Computed values

r2SCAN run on Mg2Ga5 (No. 139), (110) surface, terminated by Mg over 4 Ga finished: WF = 4.16 eV
r2SCAN run on ScTa4B6 (No. 65), (001) surface, terminated by ScTa2B2 over Ta2B4 finished: WF = 4.22 eV
r2SCAN run on Fe7SnN2 (P4/mmm), (101) surface, ending in FeN (out of Fe2N) over FeSn, Fe2N and 2 Fe finished: WF = 4.43 eV
r2SCAN run on Ni5Pt3 (No. 65), (001) surface, terminated by Ni3Pt over Ni2Pt2 finished: WF = 5.13 eV
r2SCAN run on CaAuZnSi2 (I-4m2), (001) surface, ending in half a plane of AuZn over Si finished: WF = 4.05 eV
r2SCAN run on SmAg2Si2 (No. 139), (112) surface, terminated by Si over SmAg2 finished: WF = 4.30 eV
r2SCAN run on ScTi2Sn (No. 63), (010) surface, terminated by Sc over Sn finished: WF = 3.26 eV
r2SCAN run on W3P (No. 121), (101) surface, terminated by W over W and W finished: WF = 4.36 eV
r2SCAN run on BaPb3-type YAl3, (01-12) surface, terminated by 2 Al over YAl finished: WF = 4.17 eV
r2SCAN run on double perovskite Sr2CaReO6, (010) surface, terminated by O over O and Sr finished: WF = 3.19 eV
r2SCAN run on cubic Laves phase MgCu2, (111) surface, terminated by a half layer of Mg over 3 Cu finished: WF = 3.74 eV
r2SCAN run on YIrIn5 (No. 123), (100) surface, terminated by 3 In over YIrIn2 finished: WF = 4.45 eV
r2SCAN run on LuNiGa4 (No. 63), (100) surface, terminated by LuNiGa4 over LuNiGa4 finished: WF = 4.34 eV
r2SCAN run on Ta3W (Immm), (011) surface, ending in half a plane of Ta over Ta and W finished: WF = 3.91 eV
r2SCAN run on GdPt4In (No. 216), (100) surface, terminated by a half layer of Gd over 2 Pt finished: WF = 3.63 eV
r2SCAN run on ZrNbC2 (No. 166), (10-11) surface, terminated by C over Nb finished: WF = 5.41 eV